Simulation summary

Task: estimate the r2SCAN+rVV10//rev-vdW-DF2 result for atomic Ru adsorbed on Ru/Si-terminated CsCl-type RuSi(110) precovered with 14.4 Ru per nm² (0.97 nm² cell) (remark: the same calculation in rev-vdW-DF2 missed its lab check on clean surfaces; the surface itself rearranges; the program warned about an electronic state).
Answer: formation energy (against Ru(s)) -0.19 eV and change in adsorption energy from the clean surface (positive if weaker) -1.84 eV

Q: What does r2SCAN+rVV10//rev-vdW-DF2 give for atomic O adsorbed on Ir(111) precovered with 2.5 Me-amd per nm² (1.61 nm² cell, Me-amd: N,N'-dimethylacetamidinate) (remark: the same calculation in rev-vdW-DF2 missed its lab check on clean surfaces)?
A: The formation energy (against H2O(g) and H2(g)) is 0.38 eV.